DFT results

- tetragonal BiIn4P2Sb (space group P-4m2, tetragonal): MS0 volume 30.8 Å³ per atom
- Li2TiF6 (space group P-31m), +3.38% shear strain between [0001] and [1-100]: optB88-vdW calculated smallest direct gap 4.754 eV
- cubic distrontium germanide (space group Fm-3m, cubic): HLE16 birefringence (extraordinary less ordinary index) 0.000
- cubic Cs2F6KMo (space group Fm-3m, cubic): r2SCAN meta-GGA (remark: without LO-TO splitting) highest zone-center phonon 528 cm⁻¹
- tetragonal PPt5Sn (space group P4/mmm, tetragonal): DFT-LDA formation energy -0.39 eV per atom
- tetragonal GeLi2Te4Zn (space group I-4, tetragonal): r2SCAN meta-GGA lowest optical phonon at the zone centre (negative if imaginary) 45.58 cm⁻¹
- tetragonal PdTa2 (space group P4/nmm, tetragonal), at a pressure of 2 GPa: CHGNet 0.3.0 (machine-learned potential) lowest optical phonon at the zone centre (negative if imaginary) 60.58 cm⁻¹
- tetragonal BaInOSr2 (space group P4/mmm, tetragonal): r2SCAN meta-GGA lattice constant a 5.202 Å, lattice constant c 5.518 Å, density 4.931 g/cm³, mean distance to the nearest neighbour 2.848 Å
- rhombohedral AuIn2Ni (space group R3m, rhombohedral): HSE06 hybrid DFT calculated band gap 0.00 eV
- monoclinic Ag2CsKS4Zr (space group P2, monoclinic): DD-RSH-CAM calculated band gap 3.81 eV
- rhombohedral ordered Ga0.5Al0.5N (space group R-3m, rhombohedral), +0.75% strain applied along the [0001] axis: DFT-LDA volume 8.8 Å³ per atom
- monoclinic Cd3PbSe6Zn2 (space group Cm, monoclinic): DFT (PBEsol) bulk modulus 44 GPa
- SrCu3Si2 (space group P6/mmm), on the lattice of SrPt3Si2: r2SCAN meta-GGA resistivity times mean free path, ρλ (along c) 8.802 10⁻¹⁶ Ω m²
- hexagonal AlHfPd2 (space group P6_3/mmc, hexagonal): TASK calculated band gap 0.00 eV; vs observed: AlHfPd2 (L2_1, Fm-3m): band gap = 0 eV (a metal, no gap)
- tetragonal GeTiZr (space group P4/nmm, tetragonal), cell parameters taken from TiVGe: DFT (PBEsol) Drude plasma energy (mean over directions) 4.154 eV, Drude plasma energy (in the basal plane) 4.157 eV, Drude plasma energy (along c) 4.147 eV, resistivity times mean free path, ρλ (mean over directions) 13.61 10⁻¹⁶ Ω m², resistivity times mean free path, ρλ (in the basal plane) 13.99 10⁻¹⁶ Ω m², resistivity times mean free path, ρλ (along c) 12.91 10⁻¹⁶ Ω m²
- Sr4ZnCdBi4 (space group Cm): optB88-vdW formation energy -0.74 eV per atom